Simulation summary

Q: What does transition-state theory on optB88-vdW//r²SCAN+rVV10 give for the reaction [C4H7O2]* + Mo(CO)6 → [C4H7O2]Mo(CO)5* + CO at a full inhibitor layer of butanoic acid (bound by nPrCOOH + OH* → C4H7O2* + H2O; 3.4 per nm²) on non-crystalline SiO2 with 4.1 surface OH groups per square nanometer (supercell area 1.45 nm², p_gas = 10 Pa) (remark: not checked against measurements; an unconfirmed saddle; one patch of a glass that a learned potential made; the separated products may be too high; the slab has a lower form; with estimated vibrations)?
A: The log10 of the net rate per site in s⁻¹, ignoring competing reactions (150 °C) is -2.0, the log10 of the net rate per site in s⁻¹, ignoring competing reactions (250 °C) is -1.6 and the log10 of the net rate per site in s⁻¹, ignoring competing reactions (350 °C) is -1.3.